Simulation summary

ordered CdS0.6Se0.4 (C2, monoclinic), Cu-on-Cd substitution (CuCd) (site 1 of 3), 1/15 substitution by M11 (remark: doubtful) → computed largest energy gap near the Fermi level 5.734 eV
ordered In0.5Al0.5Se (C2/c, monoclinic) by HSE06 → formation energy per atom -0.79 eV/atom
ordered In0.2Ga0.8P0.4As0.6 (I-4m2, tetragonal), (100) surface plane, t_film = 6.0 Å by r2SCAN → electron affinity (EA) 4.78 eV
RhAl8 (I4/mmm, tetragonal), (001) surface plane, t_film = 7.9 Å by HSE06 (remark: doubtful: it includes the strain energy of another functional's geometry) → surface energy γ 1.12 J m-2